Relaxed structures from a DFT study of Au on Ga's site in Ga3AlP4 (P-43m)

They can include metastable forms and reference structures, such as a clean host or a free molecule. Learned potentials proposed many of the starting structures, and made any amorphous part.

A periodic cell (Al6AuGa17P24), relaxed in r2SCAN:
48
Lattice="-5.4595 -5.4595 5.4595 -5.4595 5.4595 5.4595 -5.4595 0 -10.9189" pbc="T T T"
P -6.806 -1.313 -9.533
Ga -8.183 0.075 -8.184
P -9.506 -1.353 -6.827
P -6.921 1.473 -6.735
Ga -8.078 -2.725 -5.544
Al -5.456 0.073 -5.473
Al -10.917 -5.384 -5.448
Ga -8.295 2.738 -5.376
P -9.453 -3.989 -4.182
P -6.785 -1.356 -4.122
P -9.602 1.309 -4.049
Ga -5.501 2.726 -2.751
Au -10.916 -2.751 -2.73
Ga -8.196 -0.072 -2.724
Ga -2.728 -0.013 -2.73
Ga -10.917 2.74 -2.729
P -4.08 -1.371 -1.351
P -12.232 1.31 -1.412
P -6.847 1.347 -1.377
P -9.566 4.147 -1.386
P -9.464 -1.469 -1.274
Al -10.902 -0.064 -0.012
Al -5.467 -0.003 -0.002
Ga -8.206 2.745 -0.03
Ga -8.102 -2.752 0.088
P -9.546 1.353 1.341
P -9.543 -4.087 1.385
P -12.325 -1.354 1.369
P -6.776 -1.36 1.409
P -4.121 1.376 1.351
P -6.835 4.086 1.356
Ga -5.414 -2.731 2.75
Ga -8.188 0.001 2.731
Ga -13.645 0.076 2.724
Ga -10.892 2.731 2.722
Ga -5.48 2.728 2.738
P -6.831 -4.085 4.073
P -9.601 -1.359 4.052
P -12.251 1.379 4.109
P -6.827 1.351 4.12
P -4.133 4.103 4.122
Ga -8.273 -2.753 5.37
Al -5.471 -0.066 5.472
Al -10.911 -0.003 5.464
Ga -8.167 2.745 5.489
P -6.916 -1.471 6.737
P -9.527 1.349 6.836
Ga -8.181 -0.071 8.181

A periodic cell (Al6AuGa17P24, atomic moments summing to 1.2 μB), relaxed in r2SCAN:
48
Lattice="-5.4595 -5.4595 5.4595 -5.4595 5.4595 5.4595 -5.4595 0 -10.9189" pbc="T T T"
P -6.817 -1.333 -9.542
P -6.927 1.383 -6.743
Al -10.907 -5.432 -5.456
Ga -8.128 -2.726 -5.512
Al -5.467 0.029 -5.464
Al -10.905 -0.013 -5.445
Ga -8.243 2.737 -5.409
P -9.442 -4.084 -4.179
P -6.81 -1.364 -4.103
P -9.577 1.363 -4.065
Au -10.911 -2.881 -2.737
Ga -13.655 -0.007 -2.719
Ga -8.183 -0.008 -2.742
Ga -2.728 -0.006 -2.729
Ga -10.916 2.745 -2.73
Ga -5.453 2.723 -2.73
P -9.531 -1.359 -1.355
P -4.092 -1.366 -1.362
P -12.254 1.361 -1.396
P -6.83 1.368 -1.368
P -9.556 4.127 -1.376
Ga -8.181 -2.743 0.002
Al -10.928 -0.01 -0.009
Al -5.462 0.003 -0.004
Ga -8.197 2.744 -0.013
P -9.547 -4.094 1.368
P -12.275 -1.376 1.367
P -6.824 -1.36 1.363
P -9.549 1.362 1.354
P -4.105 1.365 1.363
P -6.822 4.092 1.365
Ga -5.462 -2.734 2.731
Ga -13.625 0.013 2.715
Ga -8.188 0.003 2.73
Ga -2.744 0.015 2.744
Ga -10.913 2.729 2.727
Ga -5.462 2.726 2.733
P -6.827 -4.093 4.092
P -9.554 -1.359 4.098
P -4.097 -1.374 4.096
P -12.27 1.367 4.097
P -6.824 1.359 4.108
P -4.108 4.095 4.102
Ga -8.195 -2.743 5.457
Al -10.915 0.005 5.466
Ga -8.177 2.744 5.472
P -6.85 -1.36 6.82
P -9.546 1.371 6.828

A periodic cell (Al6AuGa17P24, charge +2, atomic moments summing to 1.2 μB), relaxed in r2SCAN:
48
Lattice="-5.4595 -5.4595 5.4595 -5.4595 5.4595 5.4595 -5.4595 0 -10.9189" pbc="T T T"
P -6.822 -1.349 -9.545
P -9.533 -1.359 -6.833
P -6.902 1.408 -6.764
Ga -8.113 -2.688 -5.522
Al -10.897 -0.016 -5.47
Al -5.41 0.034 -5.464
Ga -8.259 2.773 -5.4
P -9.479 -4.049 -4.146
P -6.797 -1.352 -4.115
P -9.577 1.34 -4.07
Ga -8.166 -0.013 -2.76
Au -10.918 -2.72 -2.726
Ga -13.668 -0.011 -2.704
Ga -2.727 -0.021 -2.73
Ga -10.916 2.745 -2.729
Ga -5.47 2.718 -2.731
P -4.084 -1.369 -1.358
P -12.258 1.343 -1.389
P -6.836 1.353 -1.368
P -9.55 4.111 -1.375
P -9.481 -1.405 -1.298
Al -10.94 -0.014 0.013
Al -5.466 -0.013 -0.008
Ga -8.187 2.729 -0.009
Ga -8.114 -2.782 0.061
P -9.54 -4.088 1.384
P -12.301 -1.361 1.379
P -6.804 -1.359 1.383
P -9.538 1.352 1.351
P -4.125 1.37 1.36
P -6.829 4.087 1.363
Ga -5.441 -2.739 2.727
Ga -8.188 -0.011 2.729
Ga -2.736 0.029 2.691
Ga -10.89 2.73 2.721
Ga -5.483 2.727 2.737
Ga -13.631 0.03 2.767
P -6.831 -4.085 4.076
P -9.573 -1.359 4.076
P -6.834 1.35 4.109
P -12.245 1.373 4.1
P -4.121 4.106 4.113
Ga -8.256 -2.78 5.395
Al -5.502 -5.425 5.46
Al -10.911 -0.014 5.47
Ga -8.186 2.728 5.466
P -6.901 -1.406 6.767
P -9.54 1.356 6.825

A periodic cell (Al6AuGa17P24, charge +4), relaxed in r2SCAN:
48
Lattice="-5.4595 -5.4595 5.4595 -5.4595 5.4595 5.4595 -5.4595 0 -10.9189" pbc="T T T"
P -6.885 1.374 -6.806
Ga -8.135 -2.669 -5.505
Al -10.879 0.008 -5.486
Al -5.389 0.018 -5.458
Ga -8.237 2.782 -5.417
P -9.501 -4.074 -4.102
P -6.804 -1.351 -4.108
P -9.565 1.352 -4.083
Ga -8.138 0.029 -2.779
Au -10.919 -2.698 -2.723
Ga -13.695 0.026 -2.682
Ga -2.727 -0.026 -2.732
Ga -10.916 2.74 -2.728
Ga -5.455 2.715 -2.723
P -4.083 -1.364 -1.364
P -12.274 1.356 -1.373
P -6.828 1.368 -1.358
P -9.547 4.091 -1.364
P -9.487 -1.375 -1.332
Ga -8.121 -2.796 0.049
Al -10.957 0.01 0.026
Al -5.465 -0.021 -0.015
Al -0.07 0.017 -0.002
Ga -8.18 2.718 0.009
P -9.539 -4.082 1.383
P -12.29 -1.367 1.379
P -6.816 -1.354 1.372
P -9.529 1.352 1.362
P -4.127 1.372 1.365
P -6.826 4.091 1.367
Ga -5.453 -2.746 2.717
Ga -8.185 -0.018 2.729
Ga -2.746 -0.005 2.662
Ga -10.892 2.727 2.719
Ga -5.483 2.727 2.738
Ga -13.624 -0.006 2.798
P -6.833 -4.08 4.075
P -9.558 -1.355 4.083
P -4.089 -1.368 4.085
P -12.243 1.373 4.095
P -6.836 1.352 4.1
P -4.114 4.106 4.114
Ga -8.249 -2.795 5.406
Ga -8.193 2.715 5.446
Al -10.911 -0.025 5.473
P -6.888 -1.376 6.796
P -9.547 1.366 6.811
P -6.829 4.087 6.827

A periodic cell (Al6AuGa17P24, charge -2), relaxed in r2SCAN:
48
Lattice="-5.4595 -5.4595 5.4595 -5.4595 5.4595 5.4595 -5.4595 0 -10.9189" pbc="T T T"
Ga -8.199 -0.017 -8.146
P -6.861 1.316 -6.807
Ga -8.202 -2.793 -5.452
Al -5.513 -0.012 -5.468
Ga -8.193 2.665 -5.487
P -9.534 -4.144 -4.133
P -6.842 -1.39 -4.086
P -9.575 1.347 -4.092
P -4.098 1.351 -4.114
Au -10.922 -2.752 -2.744
Ga -5.484 -2.736 -2.722
Ga -8.209 -0.018 -2.705
Ga -2.74 -0.002 -2.737
Ga -10.927 2.708 -2.74
P -6.853 -4.105 -1.375
P -4.11 -1.365 -1.364
P -12.282 1.348 -1.39
P -6.815 1.377 -1.376
P -9.57 4.095 -1.377
P -9.533 -1.342 -1.343
Ga -8.207 -2.693 -0.017
Al -16.347 -0.014 -0.006
Al -10.9 -0.018 -0.025
Al -5.467 0.009 0.004
Ga -8.206 2.73 -0.019
P -12.28 -1.397 1.33
P -6.832 4.093 1.349
P -6.823 -1.363 1.378
P -1.372 -1.367 1.361
P -9.574 1.378 1.366
P -4.089 1.357 1.357
Ga -10.921 -2.734 2.698
Ga -5.477 -2.731 2.747
Ga -13.661 -0.02 2.667
Ga -8.2 0.013 2.722
Ga -5.455 2.725 2.707
P -6.838 -4.108 4.098
P -9.579 -1.361 4.066
P -4.116 -1.395 4.113
P -6.826 1.378 4.075
P -4.096 4.071 4.07
Al -10.936 0.009 5.439
Ga -8.193 -2.693 5.455
Al -5.5 -0.018 5.466
Ga -8.195 2.728 5.46
P -6.867 -1.344 6.782
P -9.587 1.377 6.818
Ga -8.191 -0.018 8.143

A periodic cell (Al6AuGa17P24, charge -1, atomic moments summing to 0.6 μB), relaxed in r2SCAN:
48
Lattice="-5.4595 -5.4595 5.4595 -5.4595 5.4595 5.4595 -5.4595 0 -10.9189" pbc="T T T"
P -6.812 -1.333 -9.54
Ga -8.183 0.039 -8.162
P -9.532 -1.368 -6.816
P -6.889 1.401 -6.761
Al -10.895 -5.424 -5.453
Ga -8.129 -2.753 -5.498
Al -5.477 0.037 -5.467
Ga -8.243 2.708 -5.422
P -9.482 -4.065 -4.161
P -6.807 -1.367 -4.099
P -9.584 1.331 -4.064
Ga -5.475 2.726 -2.754
Au -10.913 -2.746 -2.733
Ga -8.201 -0.044 -2.706
Ga -2.728 -0.005 -2.729
Ga -10.917 2.727 -2.73
P -6.815 -4.088 -1.356
P -4.091 -1.364 -1.354
P -12.249 1.331 -1.397
P -6.827 1.366 -1.372
P -9.562 4.126 -1.379
P -9.491 -1.401 -1.294
Ga -8.144 -2.718 0.045
Al -10.897 -0.037 -0.01
Al -5.462 0.008 0.006
Ga -8.199 2.744 -0.021
P -9.542 -4.095 1.368
P -12.3 -1.371 1.359
P -6.791 -1.357 1.402
P -9.553 1.371 1.357
P -4.099 1.371 1.357
P -6.825 4.094 1.357
Ga -13.647 0.038 2.702
Ga -8.188 0.012 2.731
Ga -10.913 2.73 2.733
Ga -5.462 2.728 2.727
Ga -5.439 -2.73 2.755
P -6.83 -4.095 4.091
P -9.586 -1.357 4.06
P -6.821 1.369 4.105
P -4.108 4.091 4.098
Ga -8.23 -2.72 5.413
Al -10.915 0.008 5.457
Al -5.479 -0.04 5.473
Ga -8.175 2.744 5.481
P -6.888 -1.404 6.758
P -9.548 1.368 6.833
Ga -8.175 -0.042 8.164

A periodic cell (Al6AuGa17P24, charge +1, atomic moments summing to 0.6 μB), relaxed in r2SCAN:
48
Lattice="-5.4595 -5.4595 5.4595 -5.4595 5.4595 5.4595 -5.4595 0 -10.9189" pbc="T T T"
P -6.811 -1.31 -9.544
P -9.53 -1.356 -6.838
P -6.949 1.455 -6.723
Ga -8.084 -2.706 -5.564
Al -10.903 -0.035 -5.453
Al -5.449 0.063 -5.463
Ga -8.293 2.758 -5.366
P -9.427 -4.011 -4.204
P -6.803 -1.353 -4.127
P -9.601 1.342 -4.053
Ga -8.193 -0.038 -2.754
Au -10.913 -2.892 -2.736
Ga -13.649 -0.033 -2.718
Ga -2.728 -0.011 -2.734
Ga -5.48 2.725 -2.732
Ga -10.918 2.762 -2.734
P -4.087 -1.365 -1.363
P -12.237 1.343 -1.418
P -6.853 1.353 -1.376
P -9.566 4.148 -1.382
P -9.517 -1.423 -1.329
Ga -8.14 -2.764 0.044
Al -10.937 -0.031 -0.011
Al -5.468 0 -0.012
Ga -8.205 2.748 -0.025
P -9.548 1.353 1.337
P -9.546 -4.082 1.383
P -12.307 -1.356 1.375
P -6.81 -1.354 1.373
P -4.124 1.379 1.351
P -6.83 4.089 1.358
Ga -5.437 -2.73 2.721
Ga -8.19 0.003 2.726
Ga -13.632 0.052 2.737
Ga -2.741 0.055 2.716
Ga -10.898 2.738 2.713
Ga -5.478 2.732 2.739
P -6.832 -4.077 4.069
P -9.574 -1.353 4.079
P -12.252 1.382 4.098
P -6.83 1.351 4.118
P -4.12 4.107 4.116
Ga -8.238 -2.761 5.407
Al -5.471 -5.397 5.452
Al -10.914 0.002 5.467
Ga -8.174 2.75 5.475
P -6.869 -1.424 6.789
P -9.528 1.358 6.825

A periodic cell (Al6AuGa17P24, charge +3, atomic moments summing to 0.6 μB), relaxed in r2SCAN:
48
Lattice="-5.4595 -5.4595 5.4595 -5.4595 5.4595 5.4595 -5.4595 0 -10.9189" pbc="T T T"
P -6.813 -1.354 -9.553
P -9.538 -1.363 -6.838
P -6.909 1.406 -6.77
P -9.565 4.103 -6.808
Ga -8.108 -2.685 -5.536
Al -10.879 -0.01 -5.474
Al -5.402 0.024 -5.464
Ga -8.252 2.774 -5.396
P -9.455 -4.055 -4.15
P -6.801 -1.356 -4.121
P -9.57 1.348 -4.076
Ga -8.15 0.001 -2.778
Au -10.908 -2.776 -2.732
Ga -13.67 0 -2.697
Ga -2.723 -0.025 -2.736
Ga -10.91 2.741 -2.733
Ga -5.457 2.711 -2.728
P -4.079 -1.373 -1.368
P -12.253 1.351 -1.392
P -6.83 1.355 -1.367
P -9.546 4.107 -1.375
P -9.499 -1.383 -1.34
Ga -8.127 -2.795 0.037
Al -10.944 -0.007 0.008
Al -5.457 -0.02 -0.016
Al -0.037 0.022 -0.007
Ga -8.181 2.723 -0.007
P -9.536 -4.087 1.378
P -12.284 -1.365 1.374
P -6.813 -1.359 1.367
P -9.529 1.349 1.352
P -4.115 1.363 1.357
P -6.819 4.082 1.367
Ga -5.443 -2.745 2.717
Ga -8.184 -0.018 2.729
Ga -2.732 0.006 2.679
Ga -10.89 2.729 2.712
Ga -5.467 2.722 2.735
Ga -13.616 0.003 2.773
P -6.821 -4.089 4.072
P -9.554 -1.365 4.088
P -6.828 1.348 4.103
P -12.241 1.371 4.092
Ga -8.228 -2.798 5.41
Al -10.909 -0.021 5.469
Ga -8.182 2.72 5.457
P -6.87 -1.389 6.801
P -9.537 1.357 6.817

A periodic cell (Al6AuGa17P24, charge +1, atomic moments summing to 1.7 μB), relaxed in r2SCAN with forces of up to 0.16 eV/Å left:
48
Lattice="-5.4595 -5.4595 5.4595 -5.4595 5.4595 5.4595 -5.4595 0 -10.9189" pbc="T T T"
P -9.532 -1.378 -6.824
P -6.855 1.317 -6.776
Ga -8.144 -2.709 -5.471
Al -10.873 0.005 -5.47
Al -5.403 -0.014 -5.448
Ga -8.193 2.741 -5.445
P -9.479 -4.131 -4.125
P -6.795 -1.366 -4.088
P -9.538 1.358 -4.083
P -12.274 4.079 -4.092
Au -10.9 -2.736 -2.722
Ga -13.651 0.014 -2.702
Ga -8.147 0.014 -2.746
Ga -2.716 -0.017 -2.725
Ga -10.897 2.733 -2.728
P -15.007 -1.365 -1.357
P -12.26 1.366 -1.368
P -6.801 1.37 -1.365
P -9.522 4.082 -1.361
P -4.076 -1.368 -1.349
P -9.476 -1.322 -1.309
Ga -8.141 -2.756 0.019
Al -10.918 0.015 0.015
Al -5.448 -0.005 0.001
Al -0.012 -0.005 0.005
Ga -8.164 2.718 0.01
P -9.526 -4.093 1.371
P -12.255 -1.381 1.362
P -6.795 -1.371 1.378
P -9.531 1.362 1.376
P -4.084 1.354 1.369
P -6.803 4.092 1.368
Ga -10.888 -2.735 2.736
Ga -5.447 -2.746 2.741
Ga -8.167 -0.011 2.728
Ga -2.719 -0.018 2.71
Ga -10.892 2.725 2.743
Ga -5.447 2.722 2.726
Ga -13.608 -0.022 2.756
P -6.819 -4.103 4.095
P -9.527 -1.365 4.097
P -6.802 1.35 4.092
P -12.25 1.354 4.101
Ga -8.186 -2.755 5.455
Al -10.89 -0.009 5.47
Ga -8.168 2.714 5.452
P -6.847 -1.329 6.794
P -9.534 1.37 6.83

A periodic cell (Al12AuGa35P48, atomic moments summing to 1.2 μB), relaxed in r2SCAN:
96
Lattice="5.4595 10.9189 5.4595 5.4595 5.4595 -10.9189 -5.4595 10.9189 -5.4595" pbc="T T T"
Ga -0.001 13.656 -13.65
Ga 2.731 21.821 -13.639
P 1.37 15.017 -12.287
P 4.098 23.207 -12.278
Al 5.458 5.48 -10.898
Al 5.437 10.913 -10.923
Ga 2.73 13.653 -10.921
Al 0.009 16.38 -10.918
Ga 2.767 19.102 -10.889
P 4.014 9.583 -9.62
P 1.345 12.3 -9.564
P -1.376 15.018 -9.553
P 1.371 17.739 -9.55
P 6.819 12.263 -9.549
P 4.101 15.007 -9.549
P 4.111 20.479 -9.538
Ga 2.73 5.474 -8.193
Au 5.428 8.275 -8.231
Ga -2.734 10.921 -8.189
Ga 2.71 10.928 -8.217
Ga 5.462 13.634 -8.186
Ga -0.003 13.664 -8.194
Ga 2.732 16.373 -8.188
Ga 0.001 19.102 -8.192
Ga 5.457 19.105 -8.191
Ga 2.725 21.838 -8.191
P 6.795 20.486 -6.85
P 4.09 6.805 -6.799
P 6.889 9.523 -6.775
P 1.366 9.554 -6.832
P -1.356 12.277 -6.831
P 4.097 12.262 -6.833
P 1.37 15.011 -6.82
P 6.824 15.012 -6.828
P 4.099 17.736 -6.823
P 9.554 17.753 -6.815
P 1.362 20.47 -6.827
P 4.089 23.21 -6.829
Ga -2.731 8.192 -5.458
Ga 2.725 8.19 -5.462
Al 0.004 10.914 -5.462
Al 5.462 10.888 -5.474
Ga -2.722 13.65 -5.46
Ga 2.737 13.635 -5.464
Ga 8.187 13.65 -5.459
Al 0.004 16.376 -5.456
Al 5.462 16.373 -5.458
Ga 2.732 19.105 -5.463
Ga 8.154 19.134 -5.49
Al 5.447 21.842 -5.465
P 1.355 6.814 -4.091
P 4.093 9.547 -4.096
P -1.355 9.55 -4.099
P -4.054 12.272 -4.08
P 1.365 12.281 -4.1
P 6.821 12.278 -4.107
P -1.36 15.012 -4.094
P 4.091 15.012 -4.098
P 9.55 15.021 -4.095
P 1.367 17.746 -4.095
P 6.82 17.751 -4.103
P 4.089 20.475 -4.095
Ga -0.001 2.73 -2.724
Ga -2.732 5.463 -2.733
Ga 2.727 5.46 -2.726
Ga 0.003 8.193 -2.727
Ga -2.712 10.919 -2.726
Ga 2.734 10.92 -2.733
Ga 0.001 13.642 -2.729
Ga 5.455 13.642 -2.738
Ga 2.73 16.379 -2.727
Ga -0.002 19.111 -2.73
Ga 5.458 19.109 -2.732
P 1.362 4.092 -1.357
P -1.365 6.83 -1.372
P 4.098 6.819 -1.362
P 1.377 9.549 -1.364
P -1.344 12.273 -1.353
P 4.096 12.284 -1.362
P 1.364 15.012 -1.369
P 6.82 15.013 -1.371
P 4.095 17.746 -1.365
P 1.36 20.482 -1.359
Ga 2.728 8.173 0.006
Al 0.013 10.906 0.006
Al 5.46 10.915 -0.001
Ga 2.727 13.648 0.002
Ga 8.185 13.649 -0.001
Al 0.004 16.377 0.001
Al 5.454 16.374 -0.003
P 4.091 9.554 1.364
P 1.367 12.279 1.367
P 6.817 12.285 1.364
P 4.093 15.012 1.365
P 1.362 17.749 1.361
Ga 2.736 10.92 2.737

A periodic cell (Al12AuGa35P48, charge -2), relaxed in r2SCAN:
96
Lattice="5.4595 10.9189 5.4595 5.4595 5.4595 -10.9189 -5.4595 10.9189 -5.4595" pbc="T T T"
Ga 2.728 10.917 -13.636
Ga 0.001 13.66 -13.649
Ga 2.721 21.82 -13.606
P 1.365 15.03 -12.291
P 4.08 17.738 -12.287
Ga 2.746 8.226 -10.897
Al 5.422 10.89 -10.905
Ga 2.716 13.644 -10.934
Al -0.043 16.382 -10.936
Al 5.444 16.375 -10.932
Ga 2.713 19.146 -10.942
Al 5.458 21.836 -10.918
P 4.07 9.572 -9.574
P 1.349 12.292 -9.567
P 6.82 12.263 -9.556
P 4.089 15.007 -9.559
P 1.358 17.741 -9.579
P 6.811 17.731 -9.555
P -1.37 15.004 -9.539
P 4.103 20.47 -9.548
Ga 0.019 8.179 -8.188
Au 5.459 8.177 -8.192
Ga -2.713 10.92 -8.185
Ga 2.735 10.898 -8.237
Ga -0.002 13.636 -8.205
Ga 5.455 13.627 -8.193
Ga 2.718 16.381 -8.204
Ga 5.459 19.117 -8.19
Ga 2.729 21.839 -8.196
Ga 2.734 5.464 -8.139
P 4.065 6.792 -6.798
P 1.384 9.541 -6.826
P 6.846 9.573 -6.807
P -1.326 12.271 -6.837
P 4.093 12.26 -6.829
P 1.363 15.006 -6.835
P 6.822 15.007 -6.829
P 4.102 17.73 -6.832
P 9.557 17.737 -6.804
P 1.36 20.465 -6.832
P 6.812 20.466 -6.832
P 4.095 23.201 -6.825
Ga 2.729 2.731 -5.455
Ga 2.733 8.126 -5.467
Ga -2.724 8.191 -5.457
Al 0.015 10.893 -5.474
Al 5.495 10.894 -5.475
Ga -2.73 13.588 -5.453
Ga 2.734 13.632 -5.473
Al -0.009 16.354 -5.46
Al 5.47 16.374 -5.451
Ga 2.737 19.099 -5.469
Al 5.46 21.832 -5.464
Al -0.006 5.45 -5.443
Al -5.416 10.922 -5.446
Ga 8.202 13.651 -5.449
P 1.342 6.81 -4.07
P -1.342 9.541 -4.101
P 4.089 9.544 -4.112
P -4.068 12.256 -4.128
P 1.362 12.276 -4.101
P 6.813 12.295 -4.089
P -1.379 15.006 -4.098
P 4.091 15.005 -4.096
P 9.553 15.029 -4.09
P 1.361 17.734 -4.113
P 6.835 17.734 -4.097
P 4.097 20.462 -4.097
Ga -2.74 10.928 -2.781
Ga 0.001 2.721 -2.71
Ga 2.715 5.442 -2.723
Ga -0.012 8.173 -2.731
Ga 5.453 8.177 -2.748
Ga 2.728 10.898 -2.739
Ga -0.017 13.637 -2.736
Ga 5.454 13.641 -2.715
Ga 2.729 16.376 -2.733
Ga 0.016 19.106 -2.734
P -1.363 6.829 -1.366
P 4.096 6.814 -1.364
P 1.356 9.544 -1.367
P 4.082 12.27 -1.364
P 1.36 15.008 -1.372
P 6.796 14.998 -1.352
P 4.096 17.736 -1.363
P -1.344 17.758 -1.368
P 1.376 20.464 -1.386
P 1.368 4.081 -1.348
Ga 2.719 8.172 0.003
Al 5.459 10.91 -0.001
Ga 2.72 13.639 0.004
P 4.093 9.547 1.361
P 6.821 12.277 1.364
P 4.086 15.001 1.372
P 1.364 17.74 1.364
Ga 2.739 10.922 2.74

A periodic cell (Al12AuGa35P48, charge -1, atomic moments summing to 0.6 μB), relaxed in r2SCAN:
96
Lattice="5.4595 10.9189 5.4595 5.4595 5.4595 -10.9189 -5.4595 10.9189 -5.4595" pbc="T T T"
P 1.353 17.658 -15.02
Ga 2.73 10.921 -13.646
Ga -0.001 13.65 -13.649
P 1.372 15.008 -12.286
P 4.081 17.741 -12.28
Ga 2.738 8.22 -10.922
Al 5.427 10.911 -10.913
Ga 2.729 13.643 -10.925
Al 0.007 16.369 -10.919
Al 5.449 16.376 -10.926
Ga 2.723 19.14 -10.922
Al 5.457 21.835 -10.914
P 4.051 9.58 -9.586
P 1.344 12.3 -9.556
P 6.815 12.267 -9.551
P 4.093 15.01 -9.555
P 1.368 17.745 -9.561
P 6.813 17.74 -9.559
P -1.371 15.013 -9.547
P 4.103 20.473 -9.543
Ga 2.74 5.459 -8.187
Ga 0.014 8.184 -8.192
Au 5.491 8.235 -8.221
Ga -2.722 10.921 -8.189
Ga 2.737 10.93 -8.226
Ga 5.459 13.64 -8.188
Ga -0.012 13.651 -8.186
Ga 2.725 16.379 -8.192
Ga -0.002 19.099 -8.193
Ga 5.457 19.112 -8.191
Ga 2.731 21.839 -8.192
Ga 8.169 10.91 -8.146
P 4.116 6.772 -6.828
P 1.385 9.554 -6.837
P 6.838 9.584 -6.761
P -1.37 12.286 -6.81
P 4.098 12.275 -6.823
P 1.363 15.01 -6.824
P 6.824 15.013 -6.826
P 4.099 17.737 -6.825
P 9.552 17.74 -6.822
P 1.363 20.471 -6.826
P 6.814 20.47 -6.841
P 4.095 23.202 -6.821
Ga 2.729 2.732 -5.46
Al 0.006 5.463 -5.453
Ga -2.726 8.19 -5.465
Ga 2.773 8.176 -5.498
Al 0.009 10.907 -5.472
Ga 2.733 13.64 -5.463
Ga 8.192 13.644 -5.456
Al -0.016 16.355 -5.455
Al 5.466 16.377 -5.455
Ga 2.73 19.101 -5.462
Al 5.464 21.834 -5.466
Al 5.488 10.93 -5.446
Ga -2.772 13.619 -5.422
P 1.384 6.827 -4.104
P -1.344 9.543 -4.105
P 4.099 9.553 -4.099
P 1.358 12.282 -4.098
P 6.818 12.307 -4.073
P -1.393 15.01 -4.084
P 4.092 15.014 -4.094
P 9.554 15.011 -4.101
P 1.357 17.73 -4.109
P 6.835 17.744 -4.105
P 4.098 20.471 -4.098
Ga -0.002 2.726 -2.723
Ga 2.724 5.453 -2.724
Ga 0.012 8.188 -2.742
Ga -2.726 10.908 -2.749
Ga 2.729 10.913 -2.735
Ga -0.018 13.642 -2.73
Ga 5.456 13.656 -2.714
Ga 2.727 16.376 -2.73
Ga 0.003 19.098 -2.741
P 1.357 4.091 -1.354
P -1.353 6.833 -1.379
P 4.093 6.817 -1.359
P 1.365 9.552 -1.365
P 4.09 12.279 -1.36
P 1.358 15.01 -1.369
P 6.816 15.018 -1.358
P 4.1 17.741 -1.367
P -1.352 17.75 -1.364
P 1.368 20.458 -1.394
Ga 2.72 8.176 0.007
Al 5.459 10.913 0.001
Ga 2.723 13.645 0.001
Al 0.012 21.816 -0.018
P 4.089 9.55 1.361
P 6.823 12.283 1.363
P 4.093 15.013 1.363
P 1.367 17.746 1.36
Ga 2.729 10.922 2.729

A periodic cell (Al12AuGa35P48, charge +1, atomic moments summing to 1.8 μB), relaxed in r2SCAN:
96
Lattice="5.4595 10.9189 5.4595 5.4595 5.4595 -10.9189 -5.4595 10.9189 -5.4595" pbc="T T T"
Ga 2.729 10.92 -13.647
P 4.096 12.275 -12.272
P 1.363 15.014 -12.29
Ga 2.733 13.655 -10.916
Al 0.006 16.377 -10.918
Al 5.462 16.378 -10.914
Ga 2.735 19.105 -10.919
P 4.079 9.571 -9.562
P 1.365 12.282 -9.559
P -1.372 15.012 -9.552
P 4.092 15.019 -9.551
P 1.359 17.752 -9.56
P 4.095 20.476 -9.552
Au 5.471 8.154 -8.176
Ga 2.723 10.93 -8.168
Ga 0.003 13.656 -8.189
Ga 5.462 13.657 -8.188
Ga 2.728 16.386 -8.19
Ga 5.459 19.108 -8.188
Ga 2.731 21.839 -8.188
Ga 5.458 24.563 -8.191
P 4.04 6.801 -6.786
P 1.357 9.556 -6.826
P 6.853 9.59 -6.809
P -1.356 12.273 -6.834
P 4.099 12.289 -6.824
P 1.368 15.017 -6.829
P 6.828 15.02 -6.825
P 4.094 17.747 -6.825
P 1.368 20.476 -6.826
P 6.825 20.476 -6.825
P 4.097 23.205 -6.821
Al 0 10.922 -5.45
Al 5.445 10.922 -5.454
Ga 8.186 13.65 -5.462
Ga -2.709 13.664 -5.479
Ga 2.728 13.652 -5.46
Al 0.004 16.381 -5.464
Al 5.454 16.377 -5.465
Ga 2.729 19.108 -5.461
Ga 8.186 19.1 -5.461
Al 5.459 21.833 -5.46
Ga 2.709 8.205 -5.443
P 1.353 6.816 -4.087
P -1.362 9.545 -4.096
P 4.092 9.552 -4.091
P -4.052 12.261 -4.147
P 1.365 12.288 -4.097
P 6.825 12.285 -4.096
P -1.359 15.016 -4.096
P 4.092 15.017 -4.096
P 9.553 15.017 -4.091
P 1.367 17.741 -4.1
P 6.817 17.746 -4.098
P 4.093 20.476 -4.098
Ga 2.735 5.466 -2.727
Ga 0.003 8.192 -2.719
Ga 5.461 8.193 -2.724
Ga -2.724 10.92 -2.726
Ga 2.728 10.925 -2.729
Ga 5.447 13.645 -2.732
Ga 0.004 13.65 -2.728
Ga -2.713 16.392 -2.742
Ga 2.729 16.38 -2.729
Ga 8.172 16.373 -2.738
Ga 0.002 19.108 -2.741
Ga 5.452 19.11 -2.732
Ga 2.727 21.838 -2.736
P 1.366 4.092 -1.371
P 4.096 6.828 -1.362
P 1.366 9.56 -1.364
P -1.361 12.284 -1.366
P 4.093 12.282 -1.361
P 1.366 15.016 -1.368
P 6.816 15.005 -1.365
P -1.353 17.749 -1.357
P 4.099 17.741 -1.366
P 1.367 20.469 -1.369
Al 0.029 5.464 0.003
Ga 2.734 8.197 -0.003
Al 5.461 10.916 -0.004
Ga 8.186 13.646 0.002
Ga 2.729 13.651 -0.001
Al 0.003 16.371 0.001
Al 5.453 16.374 0
Ga 2.732 19.104 -0.003
P 1.371 6.833 1.37
P 4.095 9.559 1.365
P 1.363 12.29 1.362
P 6.82 12.282 1.362
P 4.09 15.016 1.367
P 1.364 17.745 1.362
Ga 2.727 10.924 2.724
Ga 5.459 13.649 2.722
P 4.096 12.289 4.093
Al 5.448 10.913 5.448
